Simulation summary

At the PBE0-D3(BJ)//ωB97X-D3(BJ) level, the O⁻ + TaO⁺ ion-pair channel of gas-phase TaO2 under electron impact (remark: not checked against measurements) shows a thermodynamic threshold energy at 0 K of 13.23 eV.
According to ωB97M-V//ωB97X-D3(BJ), the gas-phase electron-impact dissociative ionization MoO2FCl + e⁻ → O⁺ + MoOFCl + 2e⁻ (remark: not checked against measurements) has a thermodynamic threshold energy at 0 K of 19.67 eV.
At the r2SCAN-D4//ωB97X-D3(BJ) level, the WCl2(OH)⁻ + Cl dissociation channel of electron attachment to an isolated WCl3(OH) molecule (remark: not checked against measurements; a ground state's spin is unsure) shows a thermodynamic threshold energy at 0 K of 2.76 eV.
At the ωB97M-V//ωB97X-D3(BJ) level, the gas-phase dissociative ionization e⁻ + SiH2(NH2)2 → SiH(NH2)2 + H⁺ + 2 e⁻ (remark: not checked against measurements) shows a thermodynamic threshold energy at 0 K of 17.44 eV.